First-principles data

| Compound | Space group | Functional | Result |
|---|---|---|---|
| tetragonal EuRuGa | P4/nmm, #129 | r²SCAN | average Bader volume of Eu 23.2 Å3; average Bader volume of Ru 21.2 Å3; average Bader volume of Ga 21.8 Å3 |
| LaPt2Sb2 | P21/m | r²SCAN | average Bader volume of La 22.9 Å3; average Bader volume of Pt 24.1 Å3; average Bader volume of Sb 22.0 Å3 |
| monoclinic Ag$_{8}$InGa$_{2}$ | C2/m, #12 | r²SCAN | average Bader volume of Ag 17.8 Å3; average Bader volume of In 18.2 Å3; average Bader volume of Ga 15.7 Å3 |
| RhSi2O(PO4)3 | P321 | r²SCAN | average Bader volume of Rh 11.7 Å3; average Bader volume of Si 2.7 Å3; average Bader volume of P 2.8 Å3; average Bader volume of O 16.3 Å3 |